crystal; space group; method; remark; ΔHf [eV/atom]
HfVSe4; P-3m1; MACE-MPA-0 (machine-learned potential); doubtful: it includes the strain energy of another functional's geometry; -0.96
SnZnSe2; P4mm, tetragonal; MACE-MPA-0 (machine-learned potential); doubtful: it includes the strain energy of another functional's geometry; -0.26